Computed values

## NbPdB (Cmcm), (010) surface
DFT-r2SCAN results
surface energy σ: 2.03 J/m2

## NaCl-type ScO(100) slab
DFT-r2SCAN results
work function Φ: 2.15 eV

## CaSn(BO3)2 (R-3)
QSGW results
calculated energy band gap: 8.53 eV

## orthorhombic Ba2SiO4 (Pnma), (010) surface
r2SCAN+rVV10 results
surface energy σ: 0.98 J/m2

## Sc₈FeCu₂ (C2/m, no. 12)
r2SCAN+rVV10 results
atomic volume: 19.8 A^3/atom

## Ca₂Ge₃O₈ (C2/m, no. 12)
DFT-HSE06 results
calculated energy band gap: 5.03 eV

## HfMn₃(10-10) slab (P3m1, no. 156)
RPBE results
remark: on the Hf2Mn side of (10−10), next to Hf and Mn
RPBE activation energy for N₂* dissociation: 0.90 eV
dissociative chemisorption energy of N₂ with fragments on neighbouring sites at the RPBE level: -3.54 eV

## La₆Rh₃Ir (P2₁/m, no. 11)
r2SCAN+rVV10 results
magnetic moment per atom: 0.00 μ_B/atom

## IrPSe (P2₁3, no. 198)
DFT-r2SCAN results
atomic volume: 16.5 A^3/atom

## MgTa₄₄B₉₀ (C2/m, no. 12)
DFT-r2SCAN results
ΔH_f: -0.68 eV/atom

## Ti₃AlC₄ (Pm-3m, no. 221), isolated Mg solute atom
DFT-r2SCAN results
solution energy of Mg relative to its pure element: 1.25 eV
heat of solution of magnesium at its solubility limit: 1.43 eV
lattice volume change per dissolved magnesium atom: 3.5 Å³

## Mn₉Co₄Ga₁₁(10-1) slab (C2/m, no. 12)
DFT-r2SCAN results
remark: perhaps lowered by a distortion
surface energy σ: 1.54 J/m2

## CeCo₂Si₂(001) slab (I4/mmm, no. 139)
DFT-r2SCAN results
surface energy σ: 1.61 J/m2

## Nb₅Cu(112) slab (Cmmm, no. 65)
DFT-r2SCAN results
surface energy σ: 2.29 J/m2

## Cd₅TeS₄(312) slab (I-4, no. 82)
r2SCAN+rVV10 results
surface energy σ: 0.52 J/m2

## InAlN₂ (P3m1, no. 156)
r2SCAN+rVV10 results
ΔH_f: -0.79 eV/atom

## Y6Se5S (C2/m)
DFT-r2SCAN results
shear modulus of elasticity: 42 GPa
modulus of elasticity in tension: 107 GPa

## AgMg2InTe4 (I-42m)
DFT-HSE06 results
ΔH_f: -0.72 eV/atom

## Ho3Cu4Ge4 (Immm)
DFT-r2SCAN results
shear modulus of elasticity: 76 GPa
modulus of elasticity in tension: 186 GPa

## Hf₄In₅Al(100) slab (P4/m, no. 83)
r2SCAN+rVV10 results
work function Φ: 4.11 eV

## NbReSi(210) slab (Pnma, no. 62)
DFT-r2SCAN results
surface energy σ: 1.94 J/m2

## Sb₂TeSe₂ (R3m, no. 160)
r2SCAN+D4 results
calculated energy band gap: 0.59 eV

## Cs₂CdTe₂ (Ibam, no. 72)
r2SCAN+rVV10 results
bulk modulus K: 17 GPa

## Cs8Cd7In8ReF48 (Cm)
DFT-r2SCAN results
atomic volume: 17.9 A^3/atom

## Hf₃TaAl₂C₂ (P3m1, no. 156)
DFT (LDA) results
density: 10.79 g cm⁻³
formation energy ΔE_cp relative to the most competing phases: 16 meV per atom
total DOS at the Fermi energy: 0.32 per eV per atom

## Mg₇HgCd₂₄Te₃₂ (Fmm2, no. 42)
HSEsol results
atomic volume: 33.8 A^3/atom

## Heusler Ru₂MnSi (Fm-3m, no. 225)
DFT-r2SCAN results
largest site-resolved magnetic moment: 3.29 μB
spontaneous magnetization: 0.00 T
Fermi-level spin polarization magnitude: 0.00 %
energetic preference for ferromagnetism over the lowest-lying alternative ordering: -79 meV per magnetic atom

## Ba₃Cr₂O₈ (R-3m, no. 166)
r2SCAN+rVV10 results
calculated energy band gap: 0.16 eV

## SrAs₂O₆ (P-31m, no. 162)
HSE06 with spin-orbit coupling where it matters, at 300 K results
HSE06 electron DOS mass: 0.46 m_0

## Li₂AcCu₉ (P4/mbm, no. 127)
DFT-r2SCAN results
ΔH_f: -0.09 eV/atom

## Sc₂Hf₃N₅(101) slab (C2/m, no. 12)
DFT-r2SCAN results
work function Φ: 1.83 eV

## Zr6CoAl2 (P-62m), (10-10) surface
DFT-r2SCAN results
surface energy σ: 1.88 J/m2